At the r²SCAN+rVV10 level, polar orthorhombic (Pca21) ZrO2 (film orientation (101), biaxial strain -2%, switching mode uniform, path via Pbcm with O through the cation planes) shows a cell volume per cation at the saddle point of 32.57 Å^3 and a theoretical Eg (at the transition state) of 4.5 eV.

According to transition-state theory on HSE06-D3(BJ)//r²SCAN+rVV10 with a ωB97M-V cluster correction, the etch step (*Ge)GeF3 → *GeF + GeF2(g) (GeF2 leaving; once the site has reacted with 2 HF) on Ge(110) surface with each topmost Ge atom bonded to one H atom (computational cell spanning 1.36 nm² in the surface plane) (remark: r2SCAN+rVV10 missed its lab check on barriers) has a log10 of the barrier-crossing rate constant in s⁻¹ at 25 °C of 1.5, a log10 of the barrier-crossing rate constant in s⁻¹ at 250 °C of 6.6 and a log10 of the barrier-crossing rate constant in s⁻¹ at 600 °C of 9.3.